DFT results

Q: What does r²SCAN give for the (010) surface of Cd2HgSTe2 [Imm2] (8.9 Å film)?
A: The electron affinity (EA) is 4.49 eV.

Q: What does r²SCAN give for VTaO5(100) surface [Pmn21, orthorhombic] (3.8 Å thick layer)?
A: The ionization energy is 7.23 eV.